r2SCAN+rVV10 gives ScBiSe3 (space group P63/mmc) a volume of 28.6 Å³ per atom. r2SCAN meta-GGA gives the (10-17) surface of AgScO2 (space group R-3m) an ionization potential of 4.94 eV. r2SCAN meta-GGA gives the (101) surface of BiGaO3 (space group Pcca) a surface energy of 0.69 J/m². HSE06 hybrid DFT predicts that SeIBr (space group Pna21) has a computed least direct gap of 1.84 eV and a computed band gap with spin-orbit coupling of 1.69 eV. DFT (PBEsol) gives TiU (space group Pmma) an energy of formation of -0.06 eV per atom. HSE06 hybrid DFT predicts that Ba2ReO4 (space group I4/mmm) has a net moment of 0.00 μB per atom. r2SCAN+U+rVV10 gives CoSbF6 (space group P-1) a density of 4.64 g/cm³ and an energy above competing phases of 130 meV/atom. vdW-DF3-opt2 predicts that BiB4N4 (space group R-3m) has a density of 4.03 g/cm³, an energy above competing phases of 73 meV/atom and a states at Fermi level of 0.05 per eV per atom. r2SCAN+U predicts that FeCoSr3O5 (space group Cm) has an energy of formation of -2.39 eV per atom. r2SCAN meta-GGA predicts that a (100) slab of Mn2BiLuSi2O10 (space group C2) has an ionization potential of 6.04 eV. r2SCAN meta-GGA gives Sn2Mg3Ba2 (space group Cmcm) a density of 4.23 g/cm³, a cohesive energy of 2.80 eV/atom and a states at Fermi level of 0.207 per eV per atom. r2SCAN meta-GGA gives CuPtHf (space group Pnma) a bulk modulus of 177 GPa. r2SCAN+rVV10 predicts that a (110) slab of TlKBr4 (space group I41/a) has a surface energy of 0.21 J/m². r2SCAN meta-GGA gives Ag3Ni2O6 (space group C2/m) a volume of 11.6 Å³ per atom. r2SCAN meta-GGA predicts that the (010) surface of triclinic WO3 (space group P-1) has a surface energy of 0.65 J/m². r2SCAN meta-GGA predicts that Ga3NbB2 (space group P-3m1) has a volume of 14.2 Å³ per atom.